{"compound": "SiSn", "space_group": "Pnnm", "method": "PBEsol", "B0 [GPa]": 62}
{"compound": "AgAlSiS4", "space_group": "I-4", "method": "PBEsol", "B0 [GPa]": 43}
{"compound": "Cs2 F5 Mo1 O1", "space_group": "I4mm", "method": "PBEsol", "B0 [GPa]": 15}
{"compound": "Ba2 Bi1 Cs2 Sb1", "space_group": "P4̄m2", "method": "PET-MAD-S 1.6 (machine-learned potential)", "B0 [GPa]": 16}